Computed values

Crystal & Symmetry & Theory & Conduction-band density-of-states effective mass [m_0] & Conduction-band effective DOS at 300 K [cm⁻³] & Energy difference between the first and second conduction bands [eV] & m$_{h}$* [m_0] & Hole DOS mass m$_{dh}$ [m_0] & N$_{v}$ at 300 K [cm⁻³] \\
\hline
Mg4GeS6 & Cc & r²SCAN & 0.35 & 5.1e+18 & 0.87 & 1.2 & 1.4 & 4.1e+19 \\